- pristine TiN(100), C atom (in C5H2F5O2; bonded to 3 F and C) of reacted hexafluoroacetylacetone (enol) (split into C5H2F5O2 (on Ti) and F (on Ti)), coverage 0.86 per nm²: r2SCAN+rVV10 (remark: other products may be lower) shortest bond length C-F 1.33 Å, longest bond length C-F 1.41 Å, bond length C-C 1.50 Å, height above the adsorbate-free surface's top heavy atom 3.2 Å
- aqueous half-reaction [CeF5(H2O)2]⁻ + e⁻ ⇌ [CeF5]²⁻ + 2 H2O: PBE0-D3(BJ)/SMD//B3LYP-D4 with no outer waters and a literature proton hydration energy (remark: the same calculation in ωB97M-V/SMD missed its lab check; the method's mean absolute error on like measurements is 0.38 V) standard reduction potential vs SHE 0.20 V